Simulation summary

[PBEsol] TiCrAlC (P6̄m2, hexagonal): lowest zone-center optical phonon frequency (negative if imaginary) = 100.9 cm^-1
[PET-OMat-S (machine-learned potential)] YMoN₃ (Ama2, orthorhombic): lowest zone-center optical phonon frequency (negative if imaginary) = 73.74 cm^-1
[PBEsol] BaInSb (Pnma): lowest zone-center optical phonon frequency (negative if imaginary) = 24.78 cm^-1
[MACE-MPA-0 (machine-learned potential)] Rb₂LaOsO₆ (Fm3̄m, cubic): lowest zone-center optical phonon frequency (negative if imaginary) = 87.89 cm^-1
[PBEsol] Pt₂Ni₂Cu₅Al (C2, monoclinic): lowest zone-center optical phonon frequency (negative if imaginary) = 76.49 cm^-1
[PBEsol] Ti₂Au₂C (R3̄m, rhombohedral): lowest zone-center optical phonon frequency (negative if imaginary) = 55.26 cm^-1
[PET-OMat-S (machine-learned potential)] Ti₄GeC₂Bi (P6̄m2, hexagonal): lowest zone-center optical phonon frequency (negative if imaginary) = 66.46 cm^-1
[PBEsol] IrTe5 (C2/m): lowest zone-center optical phonon frequency (negative if imaginary) = 51.01 cm^-1
[PET-OMAD-S (machine-learned potential)] Ag₃AuS₂ (Ibam, orthorhombic) (remark: doubtful: it relaxed to a cell whose proportions differ from the given one's by over 8%): lowest zone-center optical phonon frequency (negative if imaginary) = 20.73 cm^-1
[PET-OMat-S (machine-learned potential)] Pb₂SnSTe₂ (P3m1, trigonal): lowest zone-center optical phonon frequency (negative if imaginary) = 19.17 cm^-1
[PBEsol] Ti₂Ru₃Ni₂Al₃ (C2/m, monoclinic): lowest zone-center optical phonon frequency (negative if imaginary) = 135.8 cm^-1
[PBEsol] PtCu₄ (I4/m, tetragonal): lowest zone-center optical phonon frequency (negative if imaginary) = 135.8 cm^-1
[PBEsol] Li2TlAsI6 (R-3): lowest zone-center optical phonon frequency (negative if imaginary) = 33.40 cm^-1
[MACE-MPA-0 (machine-learned potential)] ScZr2Co (Pnma): lowest zone-center optical phonon frequency (negative if imaginary) = 64.13 cm^-1
[MEAM (force field)] Mn₂Fe₅Co (R3m, rhombohedral): lowest zone-center optical phonon frequency (negative if imaginary) = 40.61 cm^-1
[SevenNet-0 (machine-learned potential)] Nb2WMo (Fm-3m): lowest zone-center optical phonon frequency (negative if imaginary) = 24.83 cm^-1
[PET-OMat-S (machine-learned potential)] Mg₃AuZn₂ (P4/mmm, tetragonal): lowest zone-center optical phonon frequency (negative if imaginary) = 67.56 cm^-1
[PBEsol] TiW₂CrN₂ (P4mm, tetragonal): lowest zone-center optical phonon frequency (negative if imaginary) = 115.2 cm^-1
[PET-OMAD-S (machine-learned potential)] Mg₄Pt₅Al (P4/mmm, tetragonal): lowest zone-center optical phonon frequency (negative if imaginary) = 42.98 cm^-1
[PET-OMAD-S (machine-learned potential)] Ta₅Mo₄Pt (P4/mmm, tetragonal): lowest zone-center optical phonon frequency (negative if imaginary) = 41.63 cm^-1
[PET-OMat-S (machine-learned potential)] Pd₆SnSb₂ (P6̄2m, hexagonal): lowest zone-center optical phonon frequency (negative if imaginary) = 42.47 cm^-1
[PBEsol] Nb₄InTe₄Se₄ (F4̄3m, cubic): lowest zone-center optical phonon frequency (negative if imaginary) = -99.48 cm^-1
[PBEsol] MgPt₂Ni (I4/mmm, tetragonal): lowest zone-center optical phonon frequency (negative if imaginary) = 97.74 cm^-1
[PET-OMat-S (machine-learned potential)] SrPdZnGa₂ (I4̄m2, tetragonal): lowest zone-center optical phonon frequency (negative if imaginary) = 33.42 cm^-1